Computed values

HSE06 hybrid DFT run on tungsten substituting for indium together with added hydrogen near the amorphous Al₂O₃/amorphous In₃GaZn₂O₈ interface, distance from interface 1 into the amorphous In₃GaZn₂O₈: 0.3 Å (remark: one site in one model; one charge is only metastable; the glass itself may hold the carrier; this method missed its lab check) finished: Et − Ev (+4/+3), a-In₃GaZn₂O₈ = 2.51 eV, Et − Ev (+4/+2), a-In₃GaZn₂O₈ = 2.37 eV
r2SCAN meta-GGA run on extra H atom at an interstitial site near the amorphous HfO₂/amorphous In₃GaZn₂O₈ interface, z = 3.0 Å into a-In₃GaZn₂O₈ (z = 0 at interface 1), nearest bonded atoms 1 O at q = +1, 1 Ga and 1 In at q = -1 (remark: one site in one model; one charge is only metastable; the same calculation in HSE06 missed its lab check) finished: Et − Ev (+1/0), a-In₃GaZn₂O₈ = 4.08 eV, Et − Ev (+1/-1), a-In₃GaZn₂O₈ = 2.33 eV